Simulation summary

| crystal | system | theory | remark | result |
|---|---|---|---|---|
| HfO2 on GaN(0001) | N atom (bonded to 4 Ga at 1.91 to 2.00 Å; 2.0 Å from the defect's centre; 1.5 Å into the GaN from the interface at the Ga face (0001) of GaN) at a Ga dangling bond (backed by three N) (charge 0; spin moment 1 μB; 0.7 Å into the GaN from the interface at the Ga face (0001) of GaN) in a stack | PBEsol ΔSCF on HSE06 geometries | atoms' shifts narrowly missed their lab check; one small model of the interface | contribution of initial-state effects to the nitrogen 1s XPS shift compared with the same atom without the defect 0.05 eV; core-hole screening contribution to the N 1s shift with respect to the same atom in the absence of the defect -0.12 eV |
| pristine TiN (100) facet | N atom (in C4H13N2Si; bonded to 2 C and Si, and to Ti of the surface) of the adsorbed product of the step SiH(NMe2)3 → SiH(NMe2)2* + NMe2*, coverage 0.86 per nm² | r2SCAN ΔSCF on r2SCAN+rVV10 geometries | its lab check passed, but had no case like this; the program warned about the relaxation's electronic state; the product may have lower forms | N 1s BE shift from the substrate line (initial-state part only) 0.67 eV |
| clean CoSi<sub>2</sub>(111) with the surface stacking sequence Si/Co/Si | N atom (bonded to 2 C and Al) of intact adsorbed Al(NMe2)3, coverage 0.91 per nm² | r2SCAN ΔSCF on r2SCAN+rVV10 geometries | not checked against measurements | initial-state part of the N 1s shift (relative to N bonded to 2 C and Al in gaseous Al(NMe2)3, after adding the adsorbate-free surface's work function) 1.02 eV |